Simulation summary

* rutile GeO2 (space group P42/mnm): r2SCAN meta-GGA shallow-acceptor binding energy (hydrogenic effective-mass model) 176.2 meV, hydrogenic donor ionization energy ED 25.5 meV, aB* of a hydrogen-like donor 21.7 Å, total (electronic + ionic) dielectric constant ε0 for screening of a point charge 12.9
* AuBe (space group P213): r2SCAN meta-GGA formation energy -0.13 eV/atom
* Hf4Ir2Pd2Sn2SbAs (space group C2): r2SCAN meta-GGA formation energy -0.90 eV/atom
* Na2TiTeO6 (space group R3): HSE06 hybrid DFT calculated band gap Eg 4.43 eV